diamond-cubic germanium, (B_{Ge} + As_{Ge}) complex, minimum-energy configuration at every charge state by r2SCAN meta-GGA -> lowest principal value of the force dipole tensor at defect charge q = 0 (positive when it dilates the crystal) -9.6 eV, intermediate eigenvalue of the elastic dipole tensor in charge state 0 (positive for lattice expansion) -9.6 eV, elastic dipole tensor, max. principal value (q = 0, > 0 for expansion) -9.3 eV
gaseous TeO2Br, name: bromodioxotellurium by binary-encounter-Bethe (BEB) theory on Hartree-Fock orbitals with an ωB97M-V threshold (remark: not checked against measurements; its ionization threshold is unsure) -> electron-impact total ionization cross section (TICS) at 100 eV 9.54 Å², electron-impact total ionization cross section (TICS) at 200 eV 7.70 Å², electron-impact total ionization cross section (TICS) at 500 eV 4.57 Å², electron-impact total ionization cross section (TICS) at 1000 eV 2.78 Å²
aluminum and niobium co-doped tetragonal-phase HfO2 (P42/nmc), at 6.25% and 6.25% of cation sites, respectively, zero external stress, random alloy modelled by one Hf28Al2Nb2O64 SQS by r²SCAN+rVV10 (remark: the tetragonal cell is distorted, and is tetragonal only on average) -> unit-cell volume per cation site 33.16 Å^3
the gas-phase ion-pair formation e⁻ + CH2C≡CH → CH2C⁺ + CH⁻ + e⁻, parent molecule: propargyl radical by CCSD(T)//ωB97X-D3(BJ) (remark: not checked against measurements) -> 0 K thermochemical threshold energy 16.76 eV